Compound	Theory	Hf-Cl distance in the transition state (breaking bond) [Å]	Magnitude of the transition state's imaginary frequency (rigid slab) [cm-1]	Net Bader charge on the adsorbate in the transition state [e]	Zero-point correction to the forward barrier [eV]
the reaction Hf(cyclo[CCHCHCHCH])Cl* → Hf(cyclo[CCHCHCHCH])* + Cl* on Hf/N-terminated HfN(100)	rev-vdW-DF2	3.92	47	-0.81	-0.01